r2SCAN+rVV10//rev-vdW-DF2 run on reaction C2H2* + O* → CHC* + OH* on the Mo(321) surface (remark: not checked against measurements) finished: reaction energy E_rxn, non-interacting separate adsorbates = 0.48 eV